Simulation summary

According to DFT (r2SCAN), Ni3AlO6 (P-3m1, no. 164) has a density of 5.07 g/cm³, a cohesive energy of 5.04 eV/atom and a states at Fermi level of 0.19 per eV per atom.
According to DFT (r2SCAN), YScV2O8 (I-4m2, no. 119) has a density of 4.02 g/cm³, an energy above competing phases of 17 meV/atom and a cohesive energy of 6.55 eV/atom.
According to DFT (r2SCAN), Ta2Ga4C5 (R-3m, no. 166) has a density of 9.01 g/cm³, an energy above competing phases of 353 meV/atom, a cohesive energy of 5.84 eV/atom and a states at Fermi level of 0.15 per eV per atom.
At the DFT (r2SCAN) level, Zr3Rh (I-42m, no. 121) shows a density of 7.57 g/cm³, an energy above competing phases of 1 meV/atom, a cohesive energy of 6.07 eV/atom and a states at Fermi level of 1.13 per eV per atom. Experiment gives Zr3Rh (amorphous) a density of 7.5 g/cm³ (melt-spun metallic glass, nominal composition).
At the DFT (r2SCAN) level, Cu6TaNbSe8 (F-43m) shows a density of 5.88 g/cm³, an energy above competing phases of 0 meV/atom and a cohesive energy of 4.23 eV/atom.
At the DFT (r2SCAN) level, antifluorite Li2Te shows a density of 3.40 g/cm³, an energy above competing phases of -254 meV/atom and a cohesive energy of 3.00 eV/atom. In the lab, Li2Te (Fm-3m) shows a density of 3.39 g/cm³ (fluorite, X-ray) and a cohesive energy of 2.97 eV per atom (heats of formation).
At the DFT (r2SCAN) level, SrSc2O4 (Fd-3m, no. 227) shows a density of 4.05 g/cm³, an energy above competing phases of 63 meV/atom and a cohesive energy of 6.62 eV/atom. In experiments on SrSc2O4 (Pnma), the density is 4.59 g/cm³.
According to DFT (r2SCAN), HgGa2Se3 (P21/m, no. 11) has a density of 4.99 g/cm³, an energy above competing phases of 57 meV/atom and a cohesive energy of 2.82 eV/atom.
According to DFT (r2SCAN), inverse spinel MgGa2O4 (Imma) has a density of 5.35 g/cm³, an energy above competing phases of 6 meV/atom and a cohesive energy of 5.07 eV/atom. When MgGa2O4 (inverse spinel, Fd-3m) is measured, the density is 5.33 g/cm³.
At the DFT (PBEsol) level, Pr5Si4 (P41212, no. 92) shows a density of 5.82 g/cm³, an energy above competing phases of 14 meV/atom and a states at Fermi level of 0.96 per eV per atom. In experiments on it, the density is 5.829 g/cm³ (X-ray).
According to hybrid DFT (HSE06), In3WO7 (Cmcm, no. 63) has a density of 7.64 g/cm³ and an energy above competing phases of 124 meV/atom.
According to DFT (r2SCAN), PrZn5 (P6/mmm, no. 191) has a density of 7.43 g/cm³, an energy above competing phases of -1 meV/atom and a states at Fermi level of 0.33 per eV per atom.
According to DFT (r2SCAN), YPd (Pnma, no. 62) has a density of 7.28 g/cm³, an energy above competing phases of -63 meV/atom, a cohesive energy of 5.04 eV/atom and a states at Fermi level of 0.67 per eV per atom.
At the DFT (r2SCAN) level, NbPd5Ag2 (I4/mmm, no. 139) shows a density of 11.11 g/cm³, an energy above competing phases of 1 meV/atom, a cohesive energy of 4.35 eV/atom and a states at Fermi level of 0.33 per eV per atom.
According to r2SCAN+rVV10, Ag2S (Cmcm, no. 63) has a density of 7.09 g/cm³, an energy above competing phases of -46 meV/atom and a cohesive energy of 3.25 eV/atom. Experiment gives Ag2S (P21/c) a cohesive energy of 3.03 eV per atom (heats of formation). Experiment gives Ag2S (acanthite, P21/c) a density of 7.2 g/cm³ (printed as specific gravity).
At the DFT (r2SCAN) level, GdNiAl2 (Cmcm) shows a density of 6.22 g/cm³, an energy above competing phases of -24 meV/atom, a cohesive energy of 4.60 eV/atom and a states at Fermi level of 0.45 per eV per atom.
At the DFT (r2SCAN) level, Th3N4 (R-3m, no. 166) shows a density of 10.50 g/cm³, an energy above competing phases of -234 meV/atom and a cohesive energy of 7.12 eV/atom. In experiments on it, the density is 10.5 g/cm³ (rhombohedral, theoretical (full) density).
According to DFT (r2SCAN), LaSF (P4/nmm, no. 129) has a density of 5.50 g/cm³, an energy above competing phases of -42 meV/atom and a cohesive energy of 6.05 eV/atom. Measurements on it find a density of 5.54 g/cm³ (tetragonal PbFCl type, X-ray density).
At the DFT (r2SCAN) level, GaPO4 (C2221) shows a density of 3.27 g/cm³, an energy above competing phases of 8 meV/atom and a cohesive energy of 5.20 eV/atom. In the lab, GaPO4 (C2221) shows a density of 3.26 g/cm³ (orthorhombic (pseudotetragonal), metastable modification, X-ray density).
According to DFT (r2SCAN), cotunnite HfO2 (Pnma, no. 62) has a density of 11.76 g/cm³, an energy above competing phases of 116 meV/atom and a cohesive energy of 7.70 eV/atom. Experiment gives HfO2 (monoclinic, P21/c) a cohesive energy of 7.81 eV per atom (atomization enthalpy at 298 K, thermochemical cycle). Experiment gives HfO2 (phase not stated) a density of 10.108 g/cm³ (X-ray diffraction).
At the DFT (r2SCAN) level, Ti2NbSn (P42/mmc, no. 131) shows a density of 6.97 g/cm³, an energy above competing phases of 79 meV/atom, a cohesive energy of 5.04 eV/atom and a states at Fermi level of 1.15 per eV per atom.
At the DFT (r2SCAN) level, MgHgSi2As4 (I-4) shows a density of 5.09 g/cm³, an energy above competing phases of 17 meV/atom and a cohesive energy of 3.11 eV/atom.
At the DFT (r2SCAN) level, Fe14CoSi (Cmmm) shows a density of 7.78 g/cm³, an energy above competing phases of 14 meV/atom, a cohesive energy of 4.76 eV/atom and a states at Fermi level of 0.52 per eV per atom.
At the r2SCAN+rVV10 level, ordered CdTe0.75Se0.25 (Pmm2, no. 25) shows a density of 5.74 g/cm³, an energy above competing phases of 8 meV/atom and a cohesive energy of 2.50 eV/atom.
At the DFT (PBEsol) level, In4Se3 (Pnnm, no. 58) shows a density of 6.11 g/cm³, an energy above competing phases of 9 meV/atom and a states at Fermi level of 0.00 per eV per atom.
According to DFT (r2SCAN), RaTa8O14 (Pbam, no. 55) has a density of 10.91 g/cm³, an energy above competing phases of -1 meV/atom and a cohesive energy of 7.38 eV/atom.
According to DFT (r2SCAN), SrMg2Au4 (I4/mmm, no. 139) has a density of 10.69 g/cm³, an energy above competing phases of 22 meV/atom, a cohesive energy of 3.37 eV/atom and a states at Fermi level of 0.22 per eV per atom.
At the DFT (r2SCAN) level, Ag2HgSnTeS3 (Cm, no. 8) shows a density of 5.91 g/cm³ and a cohesive energy of 2.84 eV/atom.
According to r2SCAN+rVV10, Ba2GeP2 (P21/c, no. 14) has a density of 4.62 g/cm³, an energy above competing phases of -33 meV/atom and a cohesive energy of 4.19 eV/atom.
According to r2SCAN+rVV10, Sc5SnTe5 (C2/m, no. 12) has a density of 5.44 g/cm³, an energy above competing phases of 20 meV/atom, a cohesive energy of 4.64 eV/atom and a states at Fermi level of 0.27 per eV per atom.
At the DFT (r2SCAN) level, Fe12SiB5 (Immm) shows a density of 7.18 g/cm³, an energy above competing phases of 102 meV/atom, a cohesive energy of 5.24 eV/atom and a states at Fermi level of 0.60 per eV per atom.
According to r2SCAN+rVV10, Mg2CdZn2S5 (Imm2, no. 44) has a density of 3.47 g/cm³, an energy above competing phases of 35 meV/atom and a cohesive energy of 3.55 eV/atom.